## Cs2NaPuF6 [Fm-3m]
hybrid DFT (HSE06) results
calculated minimum vertical gap between the valence and conduction bands: 4.10 eV

## Ca2FeSi2 [C2/m]
DFT (r2SCAN) results
remark: metallic, and in good metals electrons carry most of the heat
K/μ: 1.32
speed of sound (longitudinal): 6.28 km/s
S-wave velocity VS: 3.86 km/s
average sound velocity: 4.26 km/s
Debye temperature (ΘD): 462 K
minimum lattice thermal conductivity: 1.0 W/m-K

## AgPb(BF4)F2 [P1]
r2SCAN+rVV10 results
2p orbital population per B atom (occupied states): 0.8
B 2p-band center vs. VBM (occupied states): -7.81 eV
2p orbital population per F atom (occupied states): 5.6
F 2p-band center vs. VBM (occupied states): -4.81 eV

## Zr2PdPt [Pmn21]
DFT (r2SCAN) results
imaginary part of the interband dielectric function at 3 eV: 11
imaginary part of the interband dielectric function at 5 eV: 10